DFT results

At the r2SCAN+rVV10 level, radium neodymium bismuth oxide (Ra2NdBiO6) [C2/m] shows a ΔE_f of -2.61 eV atom⁻¹.
According to r2SCAN, sodium copper selenide (NaCu4Se4) [P6_3/mmc] has a ΔE_f of -0.38 eV atom⁻¹.
At the r2SCAN+rVV10 level, double perovskite barium manganese tungstate [Fm-3m] shows a ΔE_f of -2.86 eV atom⁻¹.
At the r2SCAN+D4 level, Br4 H4 N1 P1 [P-1] shows a ΔE_f of -0.49 eV atom⁻¹.